Simulation summary

Formula  Symmetry  Case  Theory  Remark  Result
CN4Si2  Aea2  substitutional Ni impurity at the Si site  r2SCAN with HSE06 band edges  such peaks were too low in GaN; this method missed its lab check on levels  emission peak if radiative (hole capture at charge -2) 2.35 eV
ordered Mg0.5Zn0.5Se  P-4m2  substitutional vanadium impurity at the Mg site, an ordered alloy  r2SCAN+rVV10 with HSE06 band edges  such peaks were too low in GaN; this method missed its lab check on levels  emission peak if radiative (hole capture at charge 0) 1.33 eV
AlSb  F-43m  Au on Al's site  r2SCAN+rVV10 with HSE06 band edges  such peaks were too low in GaN  emission peak if radiative (hole capture at charge -2) 0.90 eV
cubic CdTe  -  Ti interstitial defect  r2SCAN+rVV10 with HSE06 band edges  a lower state may be missing; such peaks were too low in GaN  emission peak if radiative (hole capture at charge +1) 0.80 eV
ordered Mg0.5Zn0.5O  Pmc2_1  P interstitial defect, an ordered alloy  r2SCAN with HSE06 band edges  a lower state may be missing; such peaks were too low in GaN  emission peak if radiative (hole capture at charge +1) 1.21 eV
Al4Sb3As  P-43m  interstitial Ru, an ordered alloy  r2SCAN+rVV10 with HSE06 band edges  a lower state may be missing; such peaks were too low in GaN  emission peak if radiative (hole capture at charge 0) 0.62 eV
ordered Ga0.75Al0.25P  P-43m  substitutional Bi impurity at the Al site, an ordered alloy  r2SCAN with HSE06 band edges  such peaks were too low in GaN  emission peak if radiative (hole capture at charge 0) 1.08 eV
ordered In0.25Al0.75P  P-43m  substitutional W impurity at the In site, an ordered alloy  r2SCAN with HSE06 band edges  such peaks were too low in GaN  emission peak if radiative (hole capture at charge 0) 1.53 eV
ferroelectric LiNbO3  R3c  Mn on Li's site  r2SCAN with HSE06 band edges  such peaks were too low in GaN; this method missed its lab check on levels  emission peak if radiative (hole capture at charge +2) 1.47 eV
Al7BN8  Cm  substitutional Ag impurity at the B site, an ordered alloy  r2SCAN with HSE06 band edges  such peaks were too low in GaN  emission peak if radiative (electron capture at charge -1) 2.22 eV
cubic La2O3  -  W interstitial defect  r2SCAN with HSE06 band edges  a lower state may be missing; an unsure finite-size correction; a charge may not be stable; such peaks were too low in GaN  emission peak if radiative (electron capture at charge +4) 1.45 eV
luzonite Ga0.75Al0.25As  P-43m  substitutional Sr impurity at the Al site, an ordered alloy  r2SCAN with HSE06 band edges  a lower state may be missing; such peaks were too low in GaN; this method missed its lab check on levels  emission peak if radiative (electron capture at charge 0) 1.05 eV
ordered Ga0.5Al0.5Sb  P-4m2  substitutional Zr impurity at the Ga site, an ordered alloy  r2SCAN+rVV10 with HSE06 band edges  such peaks were too low in GaN; this method missed its lab check on levels  emission peak if radiative (hole capture at charge 0) 0.59 eV
cubic Y2O3  Ia-3  interstitial Co  r2SCAN with HSE06 band edges  a lower state may be missing; such peaks were too low in GaN  emission peak if radiative (electron capture at charge +2) 1.52 eV
fluorite CeO2  -  substitutional Li impurity at the Ce site  r2SCAN with HSE06 band edges  such peaks were too low in GaN  emission peak if radiative (electron capture at charge 0) 1.17 eV
3R-MoS2  -  substitutional I impurity at the S site, on the 3a site with 3 Mo neighbours at a mean 2.40 Å  r2SCAN+rVV10 with HSE06 band edges  such peaks were too low in GaN; this method missed its lab check on levels  emission peak if radiative (hole capture at charge 0) 0.97 eV
ZrSiO4  I41/amd  interstitial As  r2SCAN with HSE06 band edges  a lower state may be missing; such peaks were too low in GaN  emission peak if radiative (hole capture at charge +1) 1.75 eV
ordered Mg0.25Zn0.75Se  P-43m  substitutional Pd impurity at the Mg site, an ordered alloy  r2SCAN with HSE06 band edges  such peaks were too low in GaN  emission peak if radiative (hole capture at charge -1) 1.28 eV
zincblende BP  F-43m  substitutional Au impurity at the B site  r2SCAN with HSE06 band edges  such peaks were too low in GaN  emission peak if radiative (electron capture at charge +1) 1.14 eV
rhombohedral AlLaO3  -  substitutional Au impurity at the La site  r2SCAN with HSE06 band edges  a lower state may be missing; such peaks were too low in GaN  emission peak if radiative (electron capture at charge 0) 2.11 eV
2H-MoSe2  P6_3/mmc  Mn interstitial defect  r2SCAN+rVV10 with HSE06 band edges  a lower state may be missing; such peaks were too low in GaN  emission peak if radiative (hole capture at charge +1) 0.91 eV
Bi3SbTe6  R-3m  Cr interstitial defect, an ordered alloy  r2SCAN+rVV10 with HSE06 band edges  a lower state may be missing; a charge may not be stable; such peaks were too low in GaN; this method missed its lab check on levels  emission peak if radiative (electron capture at charge +2) 0.34 eV
YAG (Al5O12Y3)  Ia-3d  substitutional Ba impurity at the Y site  r2SCAN with HSE06 band edges + a polaron self-interaction correction  such peaks were too low in GaN; this method missed its lab check on levels  emission peak if radiative (electron capture at charge 0) 3.67 eV